crystal, space group, theory, remark, formation energy per atom [eV/atom]
SnMo2S5Te, "P3m1, #156", HSE06+D3(BJ), doubtful: it includes the strain energy of another functional's geometry, -0.56